First-principles data

HSE06 gives barium chromate(V) in No. 5 a computed band gap of 2.32 eV. r2SCAN+rVV10 gives C6H3Cl2OTl in No. 5 an electrons per atom (filled shells, Tl 6s) of 1.9, a band centre from the valence band top (filled shells, Tl 6s) of -3.46 eV, an electrons per atom (filled shells, Tl 6p) of 0.6, a band centre from the valence band top (filled shells, Tl 6p) of -3.16 eV, an electrons per atom (filled shells, H 1s) of 0.7 and a band centre from the valence band top (filled shells, H 1s) of -6.26 eV. r2SCAN gives La2(HPO3)3 in No. 62 a field gradient Vzz (La) of 12.0 ×10²¹ V/m², a field gradient's asymmetry (La) of 0.60, a quadrupole coupling size (La) of 59.6 MHz and a highest NQR line (La) of 12.3 MHz. r2SCAN predicts that LaTi2Rh2 in I4/mmm has an absorption of a small sphere in water (400 to 700 nm) of 14 μm²/μm³ and an absorption of a small sphere in water (700 to 1350 nm) of 5.1 μm²/μm³. r2SCAN predicts that V2Se3 in No. 15 has a states at the Fermi level per eV per atom of its element (V 3d) of 0.38 and a states at the Fermi level per eV per atom of its element (Se 4p) of 0.12. r2SCAN+rVV10 predicts that CuMgIn2Te4 in No. 121 has a permittivity at 633 nm (ε1) of 8.8 and a permittivity at 633 nm (ε2) of 4.3. r2SCAN predicts that NbVMo3 in Cmcm has an absorption of a small sphere in water (400 to 700 nm) of 10 μm²/μm³ and an absorption of a small sphere in water (700 to 1350 nm) of 3.6 μm²/μm³. r2SCAN gives SrAlGeH in P3m1 a hole mass (in the ab plane) of 0.52 m_e and a hole mass (along c) of 0.84 m_e. r2SCAN+U predicts that Tl4CdPu3O12 in No. 229 has a mean Bader charge (Tl) of 0.79 e, a mean Bader charge (Cd) of 1.41 e, a mean Bader charge (Pu) of 2.69 e and a mean Bader charge (O) of -1.05 e. r2SCAN gives Mg7PtGe2 in No. 156 a permittivity at 633 nm (ε1) of 13 and a permittivity at 633 nm (ε2) of 13. r2SCAN predicts that Y5Ni2Si in No. 140 has a net moment of 0.00 μB/atom. r2SCAN gives CoIr4Ga5 in No. 123 (remark: metallic, and in good metals electrons carry most of the heat) a bulk over shear modulus of 2.76, a longitudinal sound speed of 4.85 km/s, a transverse sound speed of 2.40 km/s, a mean sound speed of 2.69 km/s, a Debye temperature of 337 K and a minimum lattice thermal conductivity of 0.95 W/(m K).